## Zr3NiO (Cmcm), r2SCAN structure, axes a < c < b
LAK results
ballistic conductance per area (across the (111) plane): 0.533 ×10¹⁵ S/m²

## Ti8C5 (R-3m), r2SCAN structure
r2SCAN results
ballistic conductance per area (across the (0001) plane): 0.214 ×10¹⁵ S/m²
ballistic conductance per area (across the (10-10) plane): 0.235 ×10¹⁵ S/m²
ballistic conductance per area (across the (11-20) plane): 0.228 ×10¹⁵ S/m²
ballistic conductance per area (across the (10-11) plane): 0.236 ×10¹⁵ S/m²

## YRhB4 (Pbam), r2SCAN structure, axes c < a < b
r2SCAN + spin-orbit coupling results
ballistic conductance per area (across the (001) plane): 0.232 ×10¹⁵ S/m²
ballistic conductance per area (across the (100) plane): 0.300 ×10¹⁵ S/m²
ballistic conductance per area (across the (010) plane): 0.323 ×10¹⁵ S/m²
ballistic conductance per area (across the (110) plane): 0.313 ×10¹⁵ S/m²
ballistic conductance per area (across the (101) plane): 0.254 ×10¹⁵ S/m²
ballistic conductance per area (across the (011) plane): 0.245 ×10¹⁵ S/m²

## AuCd-type MoIr
TASK results
remark: not checked against measurements
ballistic conductance per area (across the (111) plane): 1.15 ×10¹⁵ S/m²
ballistic conductance per area (mean over all planes): 1.11 ×10¹⁵ S/m²

## Nb5GaSn2 (I4/mcm), r2SCAN structure
PBEsol results
ballistic conductance per area (across the (001) plane): 0.407 ×10¹⁵ S/m²
ballistic conductance per area (across the (100) plane): 0.282 ×10¹⁵ S/m²
ballistic conductance per area (across the (110) plane): 0.284 ×10¹⁵ S/m²
ballistic conductance per area (across the (101) plane): 0.403 ×10¹⁵ S/m²
ballistic conductance per area (across the (111) plane): 0.391 ×10¹⁵ S/m²

## Y3In5 (Cmcm), r2SCAN structure, axes b < a < c
PBEsol results
ballistic conductance per area (across the (111) plane): 0.315 ×10¹⁵ S/m²

## LuPdGa2 (Cmcm), r2SCAN structure, axes a < c < b
r2SCAN + spin-orbit coupling results
ballistic conductance per area (across the (111) plane): 0.514 ×10¹⁵ S/m²

## Zr3Al (Pm-3m)
r2SCAN + spin-orbit coupling results
remark: not checked against measurements
ballistic conductance per area (across the (001) plane): 0.515 ×10¹⁵ S/m²
ballistic conductance per area (across the (110) plane): 0.514 ×10¹⁵ S/m²
ballistic conductance per area (across the (111) plane): 0.496 ×10¹⁵ S/m²
ballistic conductance per area (mean over all planes): 0.512 ×10¹⁵ S/m²